FeNa2F5 (C2/c) by r2SCAN+U shifted to the HSE06 gap -> direct absorption edge (α = 1 μm⁻¹) 5.77 eV, calculated excess of the optical onset over the energy gap 0.80 eV, direct absorption edge (α = 10 μm⁻¹) 5.82 eV, direct absorption coefficient at 589 nm 0.00 per μm, ideal PCE at 0.5 μm absorber thickness (direct transitions only) 0.0 %
CsNa2NpO5 (Immm) by r2SCAN shifted to the HSE06 gap -> direct absorption edge (α = 1 μm⁻¹) 3.39 eV, calculated excess of the optical onset over the energy gap 0.44 eV, direct absorption edge (α = 10 μm⁻¹) 4.11 eV, direct absorption coefficient at 589 nm 0.00 per μm, ideal PCE at 0.5 μm absorber thickness (direct transitions only) 1.1 %
CoKAsO4 (R-3) by r2SCAN+U shifted to the HSE06 gap -> direct absorption edge (α = 1 μm⁻¹) 4.27 eV, calculated excess of the optical onset over the energy gap 0.43 eV, direct absorption edge (α = 10 μm⁻¹) 5.66 eV, direct absorption coefficient at 589 nm 0.00 per μm, ideal PCE at 0.5 μm absorber thickness (direct transitions only) 0.0 %
C6H6BrN5 (P21) by r2SCAN+rVV10 shifted to the HSE06 gap -> direct absorption edge (α = 1 μm⁻¹) 3.40 eV, calculated excess of the optical onset over the energy gap 0.14 eV, direct absorption edge (α = 10 μm⁻¹) 3.50 eV, direct absorption coefficient at 589 nm 0.00 per μm, ideal PCE at 0.5 μm absorber thickness (direct transitions only) 1.7 %
C16H14OS (Pc) by r2SCAN+rVV10 shifted to the HSE06 gap -> direct absorption edge (α = 1 μm⁻¹) 4.29 eV, calculated excess of the optical onset over the energy gap 0.02 eV, direct absorption edge (α = 10 μm⁻¹) 4.33 eV, direct absorption coefficient at 589 nm 0.00 per μm, ideal PCE at 0.5 μm absorber thickness (direct transitions only) 0.0 %
magnesium thiogallate (MgGa2S4) (I-4) by r2SCAN shifted to the HSE06 gap -> direct absorption edge (α = 1 μm⁻¹) 3.97 eV, calculated excess of the optical onset over the energy gap 0.06 eV, direct absorption edge (α = 10 μm⁻¹) 4.59 eV, direct absorption coefficient at 589 nm 0.00 per μm, ideal PCE at 0.5 μm absorber thickness (direct transitions only) 0.0 %
CrN4H12ICl2 (C2/m) by r2SCAN+U+rVV10 shifted to the HSE06 gap -> direct absorption edge (α = 1 μm⁻¹) 4.15 eV, calculated excess of the optical onset over the energy gap 0.04 eV, direct absorption edge (α = 10 μm⁻¹) 4.21 eV, direct absorption coefficient at 589 nm 0.00 per μm, ideal PCE at 0.5 μm absorber thickness (direct transitions only) 0.0 %
ordered Sr0.5Ca0.5Zr4P6O24 (P-1) by r2SCAN shifted to the HSE06 gap -> direct absorption edge (α = 1 μm⁻¹) 6.35 eV, calculated excess of the optical onset over the energy gap 0.04 eV, direct absorption edge (α = 10 μm⁻¹) 6.65 eV, direct absorption coefficient at 589 nm 0.00 per μm, ideal PCE at 0.5 μm absorber thickness (direct transitions only) 0.0 %